Simulation summary

wurtzite aluminum nitride [P63mc], Hf–Li complex (Hf_Al–Li_Al), charge 0, spin 1/2, about C1 symmetry, nucleus: Al with 4 N at 1.87 to 1.89 Å, 1.89 Å from the atom with the most spin, the higher in isotropic coupling's size of 2 such
functional: r2SCAN on HSE06 geometries
aluminum-27 nuclear quadrupole coupling eQV_zz/h: 3.57 MHz
atomic spin population (Voronoi partitioning): -0.004 electrons